Computed values

[HSE06] Cd4HgZnS6 in P3m1: calculated minimum direct band gap = 1.748 eV
[PBEsol] rhombohedral Lu3YO6 in R-3, on the lattice of Lu3ScO6: calculated minimum direct band gap = 3.941 eV
[PBEsol] triclinic ordered CuInSeTe0.5S0.5 in P1 (remark: doubtful: the gap is so narrow that the bands may be crossed or inverted): calculated minimum direct band gap = 0.039 eV
[HSEsol] orthorhombic TlAuSe in Cmcm, on the lattice of KAuSe: calculated minimum direct band gap = 0.799 eV